Q: What does DFT (PBEsol) give for the neutral La vacancy in La2Ir3CuP4 [P-4m2, no. 115] (30-site supercell, all Δμ = 0 relative to the elemental phases)?
A: The energy of formation is 5.20 eV.

Task: estimate the TM result for ZrTaSeTe3 [P3m1].
Answer: average DOS within approximately ±0.4 eV of the Fermi level 0.436 states/eV per atom

Q: What does MACE-MPA-0 (machine-learned potential) give for MgY2Pd3 [P4/mmm, no. 123]?
A: The G_VRH is 32.72 GPa, the E_VRH is 86.96 GPa, the c11 is 110.1 GPa, the c12 is 70.64 GPa, the c13 is 65.25 GPa and the c33 is 142.9 GPa.

Task: estimate the HSEsol result for an Ag dopant on a Pd site in Ca6Pd2Ge [P31m, no. 157] (sublattice concentration 1/6).
Answer: average DOS within approximately ±0.4 eV of the Fermi level 0.461 states/eV per atom